DFT results

PET-OMat-S (machine-learned potential) predicts that the Mn-Pd-Ag-Au compound Mn2Pd3Ag4Au2 [C2/m, no. 12] has a bulk modulus B of 115 GPa.
MEAM (force field) predicts that the Zr-Cu compound Zr8Cu [I4/mmm, no. 139] has a bulk modulus B of 97 GPa.
r2SCAN predicts that BP [P42/mnm, no. 136] has a bulk modulus B of 156 GPa. Experiment gives BP (F-43m) a bulk modulus of 173 GPa.
HSE06 predicts that ordered ZnGeTe0.25Se0.75 [P3m1, no. 156] (remark: doubtful: this method may have relaxed the cell to another structure than the given one) has a bulk modulus B of 16 GPa.
PBEsol gives the Zr-Co-Bi compound Zr3CoBi [P21/m, no. 11] a bulk modulus B of 108 GPa.
PBEsol predicts that CsTaSBr4 [C2, no. 5] has a bulk modulus B of 9 GPa.
PET-OMAD-S (machine-learned potential) predicts that Ag2SiSeTe2 [Cmc21] has a bulk modulus B of 47 GPa.
PBEsol predicts that the Fe-Co compound Fe3Co5 [P3m1, no. 156] has a bulk modulus B of 228 GPa.